DFT results

Al₂O₃ (amorphous, 7.2 surface F per nm²), surface Al atom (bonded to 3 O and F, and to C of the adsorbate; 1.4 Å below the adsorbate-free surface's top heavy atom) beside reacted GaMe3 (split into C2H6Ga (on F) and CH3 (on Al)), surface concentration Γ = 0.90 nm⁻² by r2SCAN ΔSCF on r2SCAN+rVV10 geometries (remark: its lab check passed, but had no case like this; one small patch, and a learned potential made the glass; the surface is metastable, as it has a lower form; its calibration, in a metal, may not carry over; other products may be lower) → Al 2p3/2 XPS binding energy referred to the vacuum level of the surface before adsorption and calibrated to a single measured peak 81.00 eV